Formula; Symmetry; Case; Functional; Remark; Result
triclinic BaCuP2O7; P-1, no. 2; point defect Vac_{O}^{×} (site 6 of 7), 44-site supercell, all Δμ = 0 relative to the elemental phases; HSE06; -; formation energy 4.51 eV
trigonal Sr6SiSn2; P31m, no. 157; -; HSE06; doubtful: the k-points may have missed a band edge, or a crossing of bands; theoretical gap between filled and empty levels 0.030 eV